Simulation summary

r2SCAN+rVV10 on r2SCAN geometries gives the recoil ejection of Si from the surface of bare β-Si3N4(10-10) (kick along the outward normal to the Si atom, which has 4 Si-N bonds to the surface and lies 0.55 Å below the highest atom, 1.32 nm² cell at 0 K) (remark: not checked against measurements) a frozen-atom removal energy (to take neutral Si far away with every atom frozen) of 13.64 eV.

r2SCAN predicts that the recoil ejection of F from the surface of clean amorphous InGaZnO4 after replacing O with 2 F at 0.9 nm⁻² (kick along the outward normal to the F atom, which has 1 F-In and 1 F-Ga bonds to the surface and is outermost, 1.16 nm² cell at 0 K) (remark: not checked against measurements; a learned potential made the glass) has a frozen-atom removal energy (to take neutral F far away with every atom frozen) of 5.78 eV.